* diamond cubic silicon (Fd-3m), Cd_Si center, charge 0, spin 1, about C3v symmetry, nucleus: Cd with 4 Si at 2.47 to 2.58 Å, part of the defect, 2.57 Å from the atom with the most spin: DD-PBE0 on HSE06 geometries (remark: the ground state is unsure) net spin on the atom (in its Voronoi cell) 0.220 electrons